Calculated properties

zinc molybdenum oxide ZnMoO₂ (C2/m) by HSE -> calculated band gap E_g 1.09 eV
dysprosium nickel arsenide Dy₂NiAs₂ (P6₃/mmc) by r²SCAN -> mean atomic volume 20.4 A^3/atom
zirconium copper silicide ZrCuSi₂ (P4/nmm) by r²SCAN -> bulk modulus K 137 GPa
ZnIn₂GeN₄ (I4̄2m) by DD-RSH-CAM with spin-orbit coupling -> calculated DD-RSH-CAM E_g(min. direct) − E_g(fundamental) 0.00 eV